First-principles data

With HSE06, we obtain for Mg_In in InGa3 [P4mm] (substitution level 1/8) a substitution energy of -0.42 eV.
Calculations on Va_Ta^× in LaTaN2O [Pmc21] (40-atom host supercell) with PBEsol (remark: doubtful) yield a net spin moment of the cell of 2.987 μB.
Calculations on the (100) surface of InSn3Bi [P21/m] (7.7 Å film) with HSE06 (remark: doubtful: it includes the strain energy of another functional's geometry) yield a surface energy of 0.31 J/m2.
Calculations on Zn_Ir^× in Sc4IrNi2Zn [R-3m] (32-atom host supercell) with AM05 yield a density of states within about 0.4 eV of the Fermi level of 0.707 states/eV per atom.
Calculations on Sn_Cu^× (next to 1 Au, 2 Cu and 5 Sn) in AuCu6Sn5 [Pm] (24-atom host supercell) with HSE06 yield a density of states within about 0.4 eV of the Fermi level of 0.283 states/eV per atom.
With r2SCAN+rVV10, we obtain for SrPb2O2Br2 [P-1] a volume of 25.4 Å³/atom.
Calculations on Va_Se^× (site 1 of 6) in TaPt3Se6Te2 [P3m1] (36-atom host supercell) with r2SCAN+D3(BJ) yield a density of states within about 0.4 eV of the Fermi level of 0.296 states/eV per atom.
With rVV10, we obtain for a sheet of Mg2SeI2 [P-3m1] (2 layers) a cleavage energy of 0.29 J/m2.